Computed values

compound & symmetry & case & method & remark & result & measured \\
\hline
trigonal W$_{2}$SSe$_{3}$ & P3m1, No. 156 & neutral vacant Se site (site 2 of 3), 24-atom cell & DFT-PBE & - & calculated maximum bandgap in the neighbourhood of the Fermi energy 0.251 eV; calculated energy of the lowest unoccupied state relative to the highest occupied state 0.251 eV & - \\
monoclinic Fe$_{4}$Ni$_{3}$ & C2/m, No. 12 & (110) slab, 11.8 Å film & RPBE & - & net magnetic moment μ 1.82 μ_B/atom & - \\
orthorhombic TiWGe$_{2}$Si$_{2}$ & F222, No. 22 & vanadium incorporated on the Ti sublattice, 16.7% V & DFT-PBEsol & - & a-axis lattice constant 4.718 Å; unit-cell edge length b 8.367 Å; lattice parameter c 8.669 Å; mean dopant–neighbour distance over the 14 closest atoms 2.832 Å; lattice volume change on a per-atom basis -0.476 % & - \\
orthorhombic Fe$_{2}$CoCu & Pmmm, No. 47 & - & DFT-PBE & - & density of electronic states g(E) within roughly 0.2 eV on either side of the Fermi level 0.819 states/eV per atom; avg. Fermi velocity v$_{F}$ 3.160 10⁵ m/s; spin polarisation near the Fermi level -37.90 %; maximum spin magnetic moment on a single atom 2.494 μ_B & - \\
SrCaPBr & - & (110) film, about 9 Å thick (on the ordered crystal's own axes) & DFT-r2SCAN & - & calculated band gap 0.89 eV & - \\
monoclinic CdBiS$_{2}$Br & C2/m, No. 12 & (110) slab, 7.8 Å film & HSE03 & - & calculated band gap 2.67 eV & - \\
monoclinic CuGaSSe & Cc, No. 9 & (010) slab, 11.5 Å film & DFT-PBE & doubtful: it includes the strain energy of another functional's geometry & surface energy per unit area 0.33 J/m² & - \\
GeSc2Te4 & I-4m2 & Sn substituting for Sc (site 2 of 2), 1 in 10 & DFT-PBE & - & mean dopant–neighbour distance over the 6 closest atoms 3.103 Å & - \\
SnS & Pnma & (010) surface, 8.0 Å film & DFT-PBEsol & - & IP 5.13 eV & SnS (Pnma): ionisation energy = 4.71 eV (single crystal, 300 K, XPS) \\
trigonal BaSrGa$_{3}$Al & P3m1, No. 156 & (11$\bar{2}$0) slab, 8.8 Å film & DFT-PBEsol & - & surface energy per unit area 0.91 J/m² & - \\
cubic BaSrPb$_{6}$ & Fm$\bar{3}$m, No. 225 & - & LAK & - & calculated band gap 0.00 eV & - \\
antifluorite lithium selenide & Fm$\bar{3}$m, No. 225 & (111) slab, 13.7 Å film & DFT-r2SCAN & - & surface energy per unit area 0.34 J/m² & - \\
monoclinic VSn$_{2}$S$_{3}$Se$_{3}$ & Cm, No. 8 & sheet, 1 layer & r²SCAN+rVV10 & doubtful & electron affinity (EA) 5.80 eV & - \\
Ge3Sb2Se6 & Cm & Si substituting for Sb (site 1 of 2), 1 in 6 & PET-OMat-S (machine-learned potential) & doubtful: it includes the strain energy of another functional's geometry & substitution energy 0.17 eV & - \\
sinoite (disilicon dinitride oxide) & - & (110) slab, 9.4 Å film & HSE06@PBE & - & electron affinity (EA) 2.52 eV & - \\
BePdF6 & R-3 & (11-20) surface, 12.0 Å film & DFT-PBE & - & IP 9.27 eV & - \\